Crystal	Space group	Case	Method	Remark	Surface energy [J/m²]
Fe4GaB4	Immm	(121) surface	r²SCAN	-	1.92
triclinic NbMgLi3O5 (1-13) surface	P-1, #2	-	r²SCAN	-	1.05
eta-MgZn2	P63/mmc	(20-23) surface	r²SCAN	-	1.03
CsRbF2	Pnma	(210) surface	r²SCAN	-	0.26
keithconnite (Pd20Te7)	-	(02-21) slab	r²SCAN	-	0.89
tetragonal Al5Rh3NiO (001) surface	I-4m2, #119	no spin	r²SCAN	-	1.92
tetragonal Hf5Pb3Si8O32 (112) surface	P-4m2, #115	-	r2SCAN+rVV10	perhaps lowered by a distortion	2.04
triclinic Sm2SiO8Se (1-10) surface	P-1, #2	-	r2SCAN+rVV10	-	0.66
hexagonal Au11Pt4Ba3 (10-10) surface	P-62m, #189	-	r²SCAN	-	0.96
AgZn2AlO4	I-42m	(213) surface	r²SCAN	may be polar	1.23
tetragonal OsHf2Si2 (211) surface	P4/mbm, #127	-	r²SCAN	-	2.21
tetragonal MoGa2O6 (110) surface	P4_2/mnm, #136	-	r²SCAN	-	0.57
triclinic Ga2Ca3Te2O12 (101) surface	P1, #1	-	r²SCAN	may be polar	1.25
Pd7Te3	C2/m	(310) surface	r²SCAN	perhaps lowered by a distortion	0.49
orthorhombic Be2SiS2Br4 (130) surface	Ibam, #72	-	r²SCAN	-	0.03
hexagonal La5Ge3C (30-31) surface	P6_3/mcm, #193	-	r²SCAN	perhaps lowered by a distortion	0.83
hexagonal CuDyO2 (21-30) surface	P6_3/mmc, #194	-	r²SCAN	-	1.07
W2C	Pnnm	(110) surface	r²SCAN	-	3.12
rhombohedral Sr6P3N (21-31) surface	R-3, #148	-	r2SCAN+rVV10	-	0.69
Ba6Cu4Sc3InO10S4	Amm2	(110) surface	r²SCAN	-	0.85
LiGaSiTeS3	P1	(10-1) surface	r²SCAN	may be polar	0.48
rhombohedral GdKO2 (10-14) surface	R-3m, #166	-	r2SCAN+rVV10	-	0.77
AgHgVO4	Pnma	(011) surface	r²SCAN	-	0.47
trigonal Ti13Sc8C19 (11-22) surface	P-3, #147	-	r²SCAN	-	1.89
hexagonal tricopper arsenide (30-31) surface	P6_3/mmc, #194	-	r²SCAN	-	0.89
orthorhombic Ti2CaO4 (130) surface	Cmcm, #63	-	r²SCAN	-	1.03
hexagonal GaBa3N3 (10-12) surface	P6_3/m, #176	-	r2SCAN+rVV10	-	0.63
tetragonal Li16O9 (213) surface	I4/mmm, #139	-	r²SCAN	-	0.69
orthorhombic VZrB4 (121) surface	Pbam, #55	-	r²SCAN	-	2.99
monoclinic Pd2NiCo3 (111) surface	Pm, #6	-	r²SCAN	-	1.98
tetragonal InZn4Mg11S16 (001) surface	I4/mmm, #139	-	r²SCAN	-	0.37
rhombohedral YBaO2 (01-12) surface	R-3m, #166	-	r2SCAN+rVV10	perhaps lowered by a distortion	1.24